Formula & Case & Theory & Remark & Result \\
\hline
Ru(0001) with a (2×2) overlayer of 0.25 ML O in hcp hollow sites & reaction Ru(EtCp)2 → C14H17Ru* + H* (by C-H scission, on the surface's metal atoms; Ru(EtCp)2 = bis(ethylcyclopentadienyl)ruthenium), 10 Pa gas pressure, 1.01 nm² cell & transition-state theory on r2SCAN+rVV10 & this method missed its lab check on sticking probabilities; assumes that the H is carried off; crowded by its periodic images & log10 of the site-normalised net rate (s⁻¹) at 150 °C, parallel reactions not considered 4.2; log10 of the site-normalised net rate (s⁻¹) at 250 °C, parallel reactions not considered 4.1; log10 of the site-normalised net rate (s⁻¹) at 350 °C, parallel reactions not considered 4.1; log10 of the site-normalised net rate (s⁻¹) at 450 °C, parallel reactions not considered 4.1 \\
clean W(100) & one impact of a neutral 25 eV He atom, incident along the normal, on a line that passes 0.70 Å from W at the top and 1.57 Å from W 1.5 Å below the top, slab at 0 K & r2SCAN molecular dynamics & not checked against measurements; one trajectory, not a mean & final translational energy E$_{f}$ of scattered He 23.61 eV; reflected He energy as a percentage of its incident energy 94.5 %; angle of reflection θ$_{r}$ of He relative to the normal 22 °; total scattering angle of reflected He with respect to the incident beam direction 158 ° \\